Computed values

formula, symmetry, method, result
Heusler Co2FeGe, -, PBEsol+DMFT at 600 K with a fixed double counting, "spectral weight on magnetic ions normalised to the total at the poorer edge of the DMFT energy gap, assigned 0 if there is no gap or a broad band sets it 0.00 %"
CuMnGaSe3, "I-42d, No. 122", r2SCAN+rVV10, bulk modulus 66 GPa